DFT results

V3MoN2 (P3m1, no. 156)
functional: hybrid DFT (HSE06)
remark: without LO-TO splitting
maximum zone-center phonon frequency (no LO-TO splitting): 605 cm^-1

PdNiInSn (P4mm)
functional: SevenNet-0 (machine-learned potential)
remark: without LO-TO splitting
maximum zone-center phonon frequency (no LO-TO splitting): 192 cm^-1

Rb2CaZn2S4 (C2/m, no. 12)
functional: DFT (r2SCAN)
remark: without LO-TO splitting
maximum zone-center phonon frequency (no LO-TO splitting): 331 cm^-1

Co4Pd5 (I4/mmm, no. 139)
functional: EAM (force field)
remark: without LO-TO splitting
maximum zone-center phonon frequency (no LO-TO splitting): 240 cm^-1

Ta4Pt5Pd (P4/mmm, no. 123)
functional: DFT-PBEsol
remark: without LO-TO splitting
maximum zone-center phonon frequency (no LO-TO splitting): 192 cm^-1

rock-salt TlCl (Fm-3m), -1% biaxial strain in the (110) plane
functional: PET-OMat-S (machine-learned potential)
remark: without LO-TO splitting
maximum zone-center phonon frequency (no LO-TO splitting): 69 cm^-1
experiment: unstrained TlCl (Pm-3m): zone-centre TO phonon = 64 cm⁻¹ (far-infrared spectroscopy)

KCd2F5 (Immm, no. 71)
functional: PET-MAD-S 1.6 (machine-learned potential)
remark: without LO-TO splitting
maximum zone-center phonon frequency (no LO-TO splitting): 475 cm^-1

Mg4Rh2CoAu (R-3m, no. 166)
functional: SevenNet-0 (machine-learned potential)
remark: without LO-TO splitting
maximum zone-center phonon frequency (no LO-TO splitting): 291 cm^-1